Computed values

Ba2Sr2AsSbBr2 [P2/m] | r²SCAN+D4 | CBM effective mass: 0.44 m0
RbHgAuS2 [Cmme] | vdW-DF-C09 (remark: doubtful: it relaxed to a cell whose proportions differ from the given one's by over 8%) | CBM effective mass: 0.40 m0
Al₆P₂As₃Sb [Pmm2, orthorhombic] | mTASK (remark: doubtful) | CBM effective mass: 0.31 m0
Al₂Se₅ [I4/m, tetragonal] | SCAN+rVV10 | CBM effective mass: 0.68 m0
Y₃CuPbS₇ [P6₃, hexagonal] | PBEsol | CBM effective mass: 0.47 m0
Au3VSSe3 [R3m] | PBEsol+U | CBM effective mass: 0.51 m0
Cu₂InGaTe₄ [I-42m, tetragonal] | LMBJ | CBM effective mass: 0.19 m0
CsHHfF₆ [P1, triclinic] | HSE12 | CBM effective mass: 0.60 m0
SrPb₂SnTe₄ [P4/mmm, tetragonal] | HSE06 | CBM effective mass: 0.14 m0
InBN₂ [P-4m2, tetragonal] | mBEEF | CBM effective mass: 0.18 m0
Ba4BiTaO8 [Cmmm] | r²SCAN+D3(BJ) | CBM effective mass: 0.56 m0
Ga₃AlSbAs₃ [Pmm2, orthorhombic] | r2SCAN | CBM effective mass: 0.06 m0
AgAu₂PS₄ [I-42m, tetragonal] | r2SCAN | CBM effective mass: 0.12 m0
CsScS₂ [C2/c, monoclinic] | LDA | CBM effective mass: 1.40 m0
CsRb₃Au₂Bi₂ [Pm, monoclinic] | r2SCAN | CBM effective mass: 0.24 m0
Li₄IClBr₂ [I-4, tetragonal] | r²SCAN+D3(BJ)-ATM | CBM effective mass: 0.46 m0
MgCa₂S₃ [Immm, orthorhombic] | HSE06 (remark: doubtful) | CBM effective mass: 0.41 m0
Na₄HCl₂Br [P2/m, monoclinic] | PBEsol | CBM effective mass: 0.56 m0
K₂NaRhI₄Br₂ [C2/m, monoclinic] | MGGAC (remark: doubtful) | CBM effective mass: 1.07 m0
Ba3SrC8 [C2] | TASK | CBM effective mass: 0.57 m0
Ag₂PbTiS₂Se₂ [C2, monoclinic] | HSE06 (remark: doubtful: it relaxed to a cell whose proportions differ from the given one's by over 8%) | CBM effective mass: 0.81 m0
CdZnAl₂In₂O₈ [Cm, monoclinic] | optPBE-vdW | CBM effective mass: 0.23 m0
Li₂CaSiS₄ [I-42m, tetragonal] | TASK | CBM effective mass: 0.50 m0
SrZn₂P₂ [P-3m1, trigonal] | LDA | CBM effective mass: 0.32 m0